First-principles data

FE Hf0.5Zr0.5O2(111) (Pca2_1) between (111)-oriented rhodium plates with no voltage across them (6 cation planes thick, ordered alloy, fcc Rh strained to fit the film, abrupt single-domain model, polarization counted from cubic fluorite, with 1/2 F added for each outermost cation at its top interface, polarized toward the top interface, at the interface that the polarization points toward) was studied in r2SCAN+rVV10 (remark: not checked against measurements; the film became distorted at an interface; the film reconstructed here), where its greatest height of the film's O beyond its outermost cations equals 0.97 Å.